[SevenNet-l3i5 (machine-learned potential)] Ba4SbTe2Br (space group I4/mmm): bulk modulus = 23 GPa
[DFT (PBEsol)] Al3Cu (space group P21/m): density of states within about 0.2 eV of the Fermi level = 0.333 states/eV per atom
[DFT (PBEsol)] CdPb2S2Se (space group P-3m1): lowest optical phonon at the zone centre (negative if imaginary) = 50.75 cm⁻¹
[HSE06 hybrid DFT] LiS2Sc (space group I41/amd): volume = 18 Å³ per atom
[r2SCAN meta-GGA] MgZnSi (space group F-43m), on the lattice of MgZnGa: resistivity at 300 K = 24 μΩ cm
[mBEEF] CaCoF6 (space group R-3m), on the lattice of BaCoF6: largest spin moment on one atom = 3.394 μB
[HSE12s] Ag2CuIn (space group Imm2): density of states within about 0.2 eV of the Fermi level = 0.251 states/eV per atom, mean Fermi velocity = 14.12 10⁵ m/s
[HSE06 hybrid DFT] wurtzite MgS: density = 2.063 g/cm³, mean distance to the nearest neighbour = 2.450 Å, mean distance from S to its 4 nearest neighbours = 2.452 Å [experiment: MgS (cubic, Fm-3m): density 2.68 g/cm³ (298 K)]
[optB88-vdW] S2Se2TiW (space group P-6m2), on the lattice of WNbS2Se2 (remark: without LO-TO splitting): highest zone-center phonon frequency = 400 cm⁻¹
[rVV10] rock-salt LaO (space group Fm-3m), -1.5% biaxial strain in the (001) plane: density of states within about 0.2 eV of the Fermi level = 0.532 states/eV per atom, mean Fermi velocity = 6.666 10⁵ m/s, energy relative to the unstrained cell = 7.472 meV/atom, mean in-plane stress, positive in tension = -4.537 GPa
[r²SCAN+D3(BJ)] Ag2GaInO4 (space group R-3m), 1 + 1 superlattice: volume = 13 Å³ per atom
[vdW-DF-cx] LiRb2Sb (space group F-43m): volume = 33 Å³ per atom